Calculated properties

formula & symmetry & case & functional & theoretical band gap [eV] & measured \\
\hline
Sn$_3$HgSe$_4$ & R$\bar{3}$m, #166 & - & hybrid DFT (HSE06) & 0.00 & - \\
Hf$_2$GeSiO$_8$ & I$\bar{4}$, #82 & -1.2% isotropic strain within the (110) plane & DFT-PBEsol & 4.54 & - \\
CrMnBi$_2$ & P$\bar{3}$m1, #164 & using the CrMnSb$_2$ cell parameters & DFT-PBE & 0.00 & - \\
VMo$_2$S$_3$Se$_3$ & P3m1, #156 & - & optB88-vdW & 0.00 & - \\
Cu$_3$AgCl$_4$ & P$\bar{4}$3m, #215 & - & hybrid DFT (HSE06) & 2.23 & - \\
Zn2SSe & P3m1 & - & MS2 & 1.86 & - \\
In$_3$AlGa$_2$P$_3$As$_3$ & P31m, #157 & +0.5% isotropic strain within the (0001) plane & HSEsol & 0.58 & - \\
8H-ZnS & P6$_3$mc, #186 & -3% biaxial strain parallel to (0001), zero out-of-plane strain & DFT-PBEsol & 2.08 & unstrained ZnS (8H, P63mc): band gap = 3.83 eV \\
BaCaHg$_2$O$_4$ & P4/mmm, #123 & - & DFT-PBE & 0.00 & - \\
BiSbSe2Te & - & sheet, +1% uniaxial strain along a shortest lattice vector & hybrid DFT (HSE06) & 1.28 & - \\
IrPt2NiSi4 & Pm & -1.5% biaxial strain in the (100) plane & DFT-PBEsol & 0.00 & - \\
gamma-Ge$_3$N$_4$ & - & - & HSE06@PBE & 3.35 & - \\
CrNbN2 & P-6m2 & no spin & r2SCAN+rVV10 & 0.00 & - \\
Sr$_2$Pt$_2$Cd & Immm, #71 & shear strain of +6.75% between the [100] and [010] directions & DFT-PBE & 0.00 & - \\
β-Sn3N4 & P63/m & - & HSE06+D3(BJ) & 1.37 & Sn3N4 (γ, spinel, Fd-3m): band gap = 1.55 eV \\
MgCd$_2$HgS$_4$ & Cm, #8 & - & DFT (r2SCAN) & 1.52 & - \\
MgZnSSe & P3m1 & - & PBEsol+U & 1.67 & - \\
RuPtP$_2$F$_2$ & P3m1, #156 & under 1.5 GPa & revPBE & 1.03 & - \\
NiO$_2$ & R$\bar{3}$m, #166 & +2.4% isotropic strain within the (0001) plane & DFT (LDA) & 0.67 & - \\
Sb2Sr2CaFe2O8 & I4/mmm & - & hybrid DFT (HSE06) & 0.00 & - \\
cubic perovskite KMnF$_3$ & - & - & HSEsol & 4.96 & - \\
In$_4$Te$_2$SeS & P3m1, #156 & -0.75% isotropic strain within the (0001) plane & vdW-DF-C09 & 0.25 & - \\
WSeTe & P$\bar{6}$m2, #187 & +1% biaxial strain parallel to (0001), zero out-of-plane strain & DFT (r2SCAN) & 0.53 & - \\
GeSi$_7$C$_8$ & R3m, #160 & +1.6% isotropic strain within the (0001) plane & GFN1-xTB (tight binding) & 2.11 & - \\